DFT results

DFT-PBE run on ordered GaP0.8Sb0.2 (Imm2) finished: lattice constant a = 3.992 Å, lattice constant b = 19.97 Å, lattice constant c = 5.634 Å, density = 4.395 g/cm³, mean distance to the nearest neighbour = 2.410 Å